[r²SCAN+rVV10] Ag8MoSb7S8 (space group P1): ΔHf = -0.08 eV per atom
[DFT (r2SCAN)] BeCdSi2As4(110) slab (space group I-4): surface energy per unit area = 0.74 J m⁻²
[evGW0] rock-salt calcium oxide: calculated band gap = 6.81 eV [measured: band gap = 6.9 eV (direct, from optical data)]
[hybrid DFT (HSE06)] 4H-silicon carbide: minimum vertical separation between the two lowest conduction bands near the CBM (HSE06, up to 5 eV) = 0.10 eV